Computed values

| Compound | Case | Theory | Aluminum-nitrogen distance in the activated complex (bond being broken) [angstrom] | Absolute value of the transition-state imaginary frequency, frozen slab [cm-1] | net charge on the adsorbate at the saddle point (Bader partitioning) [e] | Zero-point vibrational energy correction to the forward reaction barrier [eV] |
|---|---|---|---|---|---|---|
| Al(N,N'-diisopropylacetamidinate)(CH3)2* → Al(CH3)2* + N,N'-diisopropylacetamidinate* on Al-terminated NiAl(100) | iPr-amd: N,N'-diisopropylacetamidinate | rev-vdW-DF2 | 3.30 | 89 | -3.04 | -0.06 |